First-principles data

[r2SCAN on r2SCAN+rVV10 geometries] bare C54-TiSi2(001), surface Si atom (bonded to 2 Si and 4 Ti, and to Si of the adsorbate; 0.1 Å below the adsorbate-free surface's top heavy atom; one of 2 alike) beside reacted SiBr4 (split into Br2Si (on Si and Ti) and 2 × Br (on Ti)), coverage 0.64 per nm² (remark: the thin slab distorts; the surface is metastable, as it has a lower form; other products may be lower): net Bader charge of the silicon atom in the ground state = -0.30 e, Si Bader charge (core-hole state, incl. hole charge) = -1.38 e
[DFT (r2SCAN)] 4H-SiC, Fe_i, 4H polytype, charge -2, atom: Si with 4 C at 1.88 to 1.95 Å and 1 Fe at 2.21 Å, 2.2 Å from the defect: net Bader charge on Si in the ground state = 2.63 e, Si Bader charge variation ΔQ with respect to the perfect lattice = -0.10 e